Simulation summary

We ran r²SCAN on C₂SeTi₄ (Cmcm, orthorhombic) and found that its mean interband ε2 from 800 to 2500 nm is 37.